Ga3Au6Sr2 (space group R-3c, #167) was studied in r2SCAN, where its reflectance at 450 nm equals 56 %, its reflectance at 550 nm equals 61 %, its reflectance at 633 nm equals 64 % and its reflectance at 650 nm equals 63 %.